- Ba3TiO5 (I4/mcm), (110) plane strained biaxially by +1%, remaining dimensions unchanged: PET-OMAD-S+D3(BJ) (machine-learned potential) energy relative to the unstrained structure 1.935 meV atom⁻¹, ⟨σ∥⟩ (tension positive) 1.801 GPa
- Cs2LiSbI6 (Fm-3m), -0.75% biaxial strain parallel to (001): SevenNet-0 (machine-learned potential) energy relative to the unstrained structure 0.318 meV atom⁻¹, ⟨σ∥⟩ (tension positive) -0.160 GPa
- Sr2FeOsO6 (Fm-3m), +3% biaxial strain in the (111) plane, other dimensions held: PET-OMat-S (machine-learned potential) energy relative to the unstrained structure 24.18 meV atom⁻¹, ⟨σ∥⟩ (tension positive) 9.751 GPa
- LiBaP (P-62m), +2.4% biaxial strain in the (0001) plane: PBE+D3(BJ) energy relative to the unstrained structure 5.520 meV atom⁻¹, ⟨σ∥⟩ (tension positive) 1.411 GPa
- Sr2RuNbO6 (C2/m), -0.8% biaxial strain parallel to (001): MACE-MPA-0 (machine-learned potential) energy relative to the unstrained structure 1.075 meV atom⁻¹, ⟨σ∥⟩ (tension positive) -1.647 GPa
- tetragonal SrTiO3 (I4/mcm), +3% uniaxial strain along [001], other dimensions held: rigid-ion Morse (force field) (remark: doubtful) energy relative to the unstrained structure 7.763 meV atom⁻¹, tension-positive uniaxial stress 6.543 GPa
- In3Ga3WO12 (R3), +2% biaxial strain parallel to (0001): PET-OMat-S (machine-learned potential) energy relative to the unstrained structure 4.405 meV atom⁻¹, ⟨σ∥⟩ (tension positive) 2.695 GPa
- SnGe2Se3 (Cm), (001) plane strained biaxially by +1.6%, remaining dimensions unchanged: SevenNet-0 (machine-learned potential) energy relative to the unstrained structure 3.078 meV atom⁻¹, ⟨σ∥⟩ (tension positive) 1.089 GPa
- Ag3In3SnSb (Pmm2), uniaxial [010] strain of -1.2%: MACE-MPA-0 (machine-learned potential) energy relative to the unstrained structure 0.236 meV atom⁻¹, tension-positive uniaxial stress -0.269 GPa
- SnHgSeTe (Pmm2), uniaxial [010] strain of +4.5%: r2SCAN (remark: doubtful) energy relative to the unstrained structure 13.43 meV atom⁻¹
- In2SbAsSeTe5 (Pm), +2% biaxial strain in the (001) plane: PBE+D3(BJ) energy relative to the unstrained structure 4.368 meV atom⁻¹, ⟨σ∥⟩ (tension positive) 1.180 GPa
- WReO6 (P4/mmm), under +3.6% shear between [001] and [100]: SevenNet-l3i5 (machine-learned potential) energy relative to the unstrained structure 3.246 meV atom⁻¹, shearing stress 2.069 GPa
- GeSi5N8 (I-4), -1.5% uniaxial strain along [110]: GFN1-xTB (tight binding) energy relative to the unstrained structure 2.070 meV atom⁻¹, tension-positive uniaxial stress -4.113 GPa
- Na4TiP2O9 (Cmme), +1% uniaxial strain along [001]: r2SCAN energy relative to the unstrained structure 0.342 meV atom⁻¹, tension-positive uniaxial stress 0.839 GPa
- Pb3HfTi2O9 (P-3m1), -2% biaxial strain in the (10-10) plane: PBE energy relative to the unstrained structure 8.659 meV atom⁻¹, ⟨σ∥⟩ (tension positive) -5.020 GPa
- ordered Mg0.125Zn0.875S0.75Se0.25 (P3m1), -3% biaxial strain parallel to (0001): PET-OMat-S (machine-learned potential) energy relative to the unstrained structure 16.59 meV atom⁻¹, ⟨σ∥⟩ (tension positive) -4.287 GPa